Simulation summary

With r2SCAN meta-GGA, we obtain for an O atom (bonded to 2 In, 1 Ga and 1 Zn; 3.53 Å from the defect) at an O vacancy (charge 0; the missing O was bonded to 3 In and 1 Ga; nearest metals In at 1.6 Å, In at 2.2 Å, In at 2.5 Å, Ga at 2.6 Å and Zn at 3.4 Å) in amorphous InGaZnO4 of low density (4.75 g/cm³) (remark: not checked against measurements; a learned potential made the glass; with the core hole its sign may differ) an O 1s XPS binding energy shift (initial-state approximation) referenced to the mean of all O sites in the defect-free film of 0.09 eV and an initial-state oxygen 1s core-electron binding energy minus that of the same atom without the defect of -0.09 eV.
Calculations on the etch step (*Si)2SiCl2 → the surface without it + SiCl2(g) (SiCl2 leaving; once the site has reacted with 1 HCl) on Si(111) with one Cl on each top Si atom (1.15 nm^2 surface supercell) with r²SCAN+rVV10 (remark: this method missed its lab check on desorption; includes the strain of a crowded layer) yield a reaction energy including product desorption of 2.18 eV and a product desorption energy of 0.39 eV.
Calculations on the reaction SiCl* → Cl* + Si* on Ni-terminated δ-Ni2Si(100) (axes b < a < c) with harmonic transition-state theory on optB88-vdW//rev-vdW-DF2 (remark: the same calculation in rev-vdW-DF2 missed its lab check on barriers; the saddle is mainly another motion than the bond's breaking) yield a base-10 logarithm of the forward reaction rate constant in s⁻¹ at 200 °C of 8.6, a base-10 logarithm of the forward reaction rate constant in s⁻¹ at 300 °C of 9.2 and a base-10 logarithm of the forward reaction rate constant in s⁻¹ at 400 °C of 9.7.
With B2GP-PLYP-D3(BJ)//ωB97X-D3(BJ), we obtain for gaseous BH(NEtMe) (name: (ethylmethylamido)hydridoboron) (remark: not checked against measurements) a vertical IE of 7.41 eV and an ionization energy (adiabatic) of 6.15 eV.
With binary-encounter-Bethe (BEB) theory on Hartree-Fock orbitals with an ωB97M-V threshold, we obtain for gaseous Ru(PH3) (name: (phosphine)ruthenium) (remark: not checked against measurements; Hartree-Fock's electronic state may differ from DFT's; a species has a lower, rearranged form) a total ionization cross section at an incident electron energy of 8 eV of 0.545 Å², a total ionization cross section at an incident electron energy of 10 eV of 1.23 Å², a total ionization cross section at an incident electron energy of 12 eV of 2.06 Å², a total ionization cross section at an incident electron energy of 15 eV of 3.35 Å², a total ionization cross section at an incident electron energy of 20 eV of 5.64 Å² and a total ionization cross section at an incident electron energy of 30 eV of 8.38 Å².
Calculations on HCO* dissociation to CH* + O* on CHC/Rh(111) with 4.0 CHC species/nm² (cell cross-section 1.01 nm^2) with rev-vdW-DF2 (remark: not checked against measurements; the surface itself rearranges; the layer rearranges into a lower form than its reference) yield a reaction energy at infinite separation of the adsorbed species of -0.21 eV.
Calculations on Zn(C₂H₅)₂* → Zn(C₂H₅)* + C₂H₅* on Mo(110) with rev-vdW-DF2 (remark: this method missed its lab check; the saddle has no imaginary mode on a rigid slab; it probably has a faster way to split) yield a barrier height from the adsorbed reactant to the transition state of 0.04 eV and an ETS relative to the gas-phase reactant of -1.65 eV.
With rev-vdW-DF2, we obtain for solid Hf(acac)3(OiPr) (molecular crystal, space group Pna21, 4 formula units per primitive cell, hypothetical packing copied from the Zr analogue) a mass density of 1.779 g cm⁻³, a shortest unit-cell edge of 8.142 Å, a second-largest lattice constant of 8.347 Å and a largest lattice constant of 29.388 Å.
With ωB97M(2)//PBE0-D3(BJ), we obtain for the gas-phase reaction YCp2(tBu) → YCp2 + tBu (remark: not checked against measurements) a bond dissociation enthalpy (BDE) at 298 K of 240.5 kJ/mol.
Calculations on Cl_N at the (111) CTB with a cation twin plane in N1 Ti1 (space group Fm3̄m, cubic) with PBEsol on r²SCAN geometries (remark: not checked against measurements; the reference site may not be converged) yield a ΔE_seg (site adjacent to the fault plane, nearest position, negative = segregation favored) of -0.128 eV.
Calculations on vacancies created by randomly removing Ti atoms in C1 Ti1 (space group Fm3̄m, cubic) (5.8 defects per 100 lattice sites, i.e. 12% of the Ti sublattice) with DFT (PBEsol) (remark: many defects may have changed form on relaxing; some light atoms bonded to each other) yield a mass density of 4.58 g cm⁻³ and a relative volume difference from the pristine crystal with the same number of sites (uncertain by 0.5 percentage points or more) of -0.6 %.
Calculations on the gas-phase reaction NbF5(CO) → NbF5 + CO with CCSD(T)//PBE0-D3(BJ) (remark: not checked against measurements) yield a bond dissociation enthalpy (BDE) at 298 K of 33.4 kJ/mol.
Calculations on substitutional Te solute on the As site at a coherent (111) twin boundary in As1 Ga1 (space group F4̄3m, cubic) (rotation twin, q = +1) with r²SCAN (VASP) (remark: not checked against measurements; uncertain by about 0.005 eV from the potential step across the fault) yield a dopant segregation energy at the site closest to the fault plane, taken from the side of the polar fault with the lower dopant energy, negative values meaning segregation is favored of -0.036 eV.
Calculations on the Hf vacancy (V_Hf) in monoclinic HfO₂ (space group P2₁/c, monoclinic) (charge -3, spin 1/2, about C1 symmetry, nucleus: O with 4 Hf at 2.17 to 2.29 Å and 1 O at 2.20 Å, 2.2 Å from the atom with the most spin) with DD-PBE0 on HSE06 geometries (remark: this charge is never the stable one) yield an isotropic hyperfine parameter a for ¹⁷O of -57.2 MHz, a uniaxial hyperfine constant b of the oxygen-17 nucleus (A∥ = a + 2b) of -33.6 MHz, a CQ(¹⁷O) of -2.97 MHz and a N↑ − N↓ in the atom's Voronoi cell of 0.199 electrons.
Calculations on an O atom (bonded to 2 In and 1 Ga; 2.54 Å from the defect) at interstitial H (charge -1; as H on metal; nearest metals Zn at 1.7 Å, Zn at 1.8 Å, Zn at 1.9 Å, In at 3.3 Å and In at 3.3 Å) in amorphous In-Ga-Zn oxide (In:Ga:Zn = 5:1:3) with r2SCAN meta-GGA (remark: such values missed their lab check; a learned potential made the glass; usually not the lowest form at this charge) yield a C_Q (e²qQ/h) of ¹⁷O of 5.29 MHz and an electric-field-gradient (EFG) asymmetry η of 0.59.
With r²SCAN ΔSCF on HSE06 geometries, we obtain for an O atom (bonded to 2 Si at 1.61 to 1.62 Å with an angle of 144°; 4.7 Å from the defect's centre; 3.2 Å into the amorphous SiO2 from the interface at the Si face (0001) of 4H-SiC) at an O vacancy (charge 0; 5.4 Å into the amorphous SiO2 from the interface at the Si face (0001) of 4H-SiC) in a stack of nitrided SiO2 on the polar faces of 4H-SiC (remark: atoms' shifts narrowly missed their lab check; one small model of the interface) an EB − ⟨EB⟩ for O 1s (average taken inside the amorphous SiO₂ without the defect) of -0.18 eV.
Calculations on the SnClI₂ + Cl channel of gas-phase SnCl₂I₂ dissociation with ωB97M-V//ωB97X-D3(BJ) (remark: not checked against measurements) yield a BDE at 0 K of 3.45 eV.
Calculations on an O atom (bonded to 3 Ga; 2.91 Å from the defect) at an O vacancy (charge +2; the missing O was bonded to 3 Ga; nearest metals Ga at 1.8 Å, Ga at 2.2 Å, Ga at 2.4 Å, Ga at 2.4 Å and Ga at 3.2 Å) in amorphous Ga2O3 with r2SCAN meta-GGA (remark: such values missed their lab check; a learned potential made the glass; includes a lasting rearrangement of the glass) yield a C_Q (e²qQ/h) of ¹⁷O of 5.49 MHz and an electric-field-gradient (EFG) asymmetry η of 0.14.
Calculations on the reaction Ta(N(CH3)2)3(NH2)* + H* → Ta(N(CH3)2)2(NH2)* + HN(CH3)2* on N-terminated ε-TaN(10-11) with harmonic transition-state theory on RPBE//rev-vdW-DF2 yield a log10(kf/s⁻¹) at 200 °C, per site at unit coverages of -7.6, a log10(kf/s⁻¹) at 300 °C, per site at unit coverages of -3.9, a log10(kf/s⁻¹) at 400 °C, per site at unit coverages of -1.3 and a log10 kb (s⁻¹ per site, unit coverages) at 300 °C of -7.8.
With PBEsol ΔSCF on r²SCAN+rVV10 geometries, we obtain for an O atom (bonded to H and C, and to Ir of the surface; donating an H bond to O) of intact adsorbed iPrOH on p(2×2)-O/Ir(111) (0.25 ML, fcc hollow) (adsorbate coverage of 0.98 per nm²) (remark: not checked against measurements) a core-level O 1s binding-energy shift (relative to O bonded to H and C in gaseous iPrOH, after adding the adsorbate-free surface's work function) of -0.08 eV.
With transition-state theory on optB88-vdW//r²SCAN+rVV10, we obtain for the reaction [C4H10O3P]H* + Hf(NMe2)4 → [C4H10O3P]Hf(NMe2)3* + HNMe2 (Hf(NMe2)4 = tetrakis(dimethylamido)hafnium) at a full inhibitor layer of butylphosphonic acid (bound by BuPO3H2 → PC4H10O3* + ½ H2; 5.7 per nm²) on bare Ru(0001) (1.57 nm² cell, gas at 10 Pa) (remark: not checked against measurements; a lower path may exist; from a constrained structure, not a true saddle; the reference layer relaxed to a lower form; with estimated vibrations) an Arrhenius activation energy at 250 °C, relative to the adsorbed state of 5.81 eV, a lg(k/s⁻¹) for the reaction starting from the adsorbed state, 250 °C of -47.4 and a log10 γ (γ = reaction probability per collision) at 250 °C of -58.3.
With r²SCAN ΔSCF on r²SCAN+rVV10 geometries, we obtain for a C atom (in C3H10N, which has no bond to the surface; bonded to 2 H, N and C) of reacted HNEtMe (turned into C3H10N (with H from the slab, with no bond to the surface)) on α-quartz SiO₂(0001) with a geminal silanol density of 9.7 nm⁻² (adsorbate coverage of 0.70 per nm²) (remark: not checked against measurements; other products may be lower) a core-level C 1s binding-energy shift (relative to C bonded to 2 H, N and C in gaseous HNEtMe) of 1.19 eV, an initial-state part of the C 1s shift (relative to C bonded to 2 H, N and C in gaseous HNEtMe) of 1.85 eV and a final-state (screening) part of the C 1s shift (relative to C bonded to 2 H, N and C in gaseous HNEtMe) of -0.66 eV.
With r²SCAN-D4//PBE0-D3(BJ), we obtain for the gas-phase reaction B(OiPr)3 → B(OH)(OiPr)2 + propene (remark: not checked against measurements) a Δ‡H at 298 K (one step) of 237.3 kJ/mol.
With transition-state theory on CCSD(T)//PBE0-D3(BJ), we obtain for the gas-phase reaction PF3 + H2O → PF2(OH) + HF (remark: not checked against measurements; the barrier from the reactants' complex may be much higher) a log10(k_obs/s⁻¹) under pseudo-first-order conditions, 100 Pa co-reactant, 200 °C of -13.9, a log10(k_obs/s⁻¹) under pseudo-first-order conditions, 100 Pa co-reactant, 300 °C of -10.9 and a log10(k_obs/s⁻¹) under pseudo-first-order conditions, 100 Pa co-reactant, 400 °C of -8.9.